First-principles data

| compound | theory | remark | result |
|---|---|---|---|
| P-3m1 Sb2Te(0001) on Pnma Sr3SiO(010) | r2SCAN+rVV10 with HSE06 band edges | this method failed a lab check: a barrier's change between two metals on one substrate | Schottky barrier to the conduction band 0.766 eV; Schottky barrier to the valence band -0.0832 eV |
| CuSbS2(001)/Cu2CdSiS4(010) heterointerface | r2SCAN+rVV10 with HSE06 band edges | - | valence-band offset (film minus the substrate) 0.226 eV; conduction-band offset (film minus the substrate) -0.492 eV |